{"compound": "InAl2As3", "space_group": "P3m1", "system": "neutral In vacancy, 24-atom cell, from the pure elements", "method": "MACE-MPA-0+D3(BJ) (machine-learned potential)", "formation energy E_f [eV]": 2.3}
{"compound": "wurtzite CuI(101̄0)", "space_group": "P6₃mc", "system": "3.6 Å film", "method": "DFT-PBEsol", "mean nearest-neighbour (NN) spacing [Å]": 2.503, "height difference between the highest and lowest nuclei in the film [Å]": 1.730, "closest atom–atom distance [Å]": 2.503}
{"compound": "GaN(101̄0)", "system": "5.6 Å film", "method": "DFT-PBE", "E_vac − E_VBM [eV]": 5.7, "observed": "GaN (P63mc): ionisation energy = 7.5 eV (p-type; sum of electron affinity and band gap)"}
{"compound": "galena (PbS)", "space_group": "Fm3̄m", "system": "(001) surface, 6.0 Å film", "method": "DFT-PBE", "E_vac − E_VBM [eV]": 4.5, "observed": "PbS (Fm-3m): ionisation energy = 5 eV (photoemission threshold)"}